Simulation summary

initially bare monoclinic WO3(001), after adsorbing 3.7 HCl per nm², 1.08 nm² cell / r²SCAN+rVV10 (remark: from a provisional projection) / mean Cl-W ICOHP for added Cl bonded to 1 W -3.37 eV / mean ICOBI per Cl–W bond, added Cl with 1 W neighbours 0.53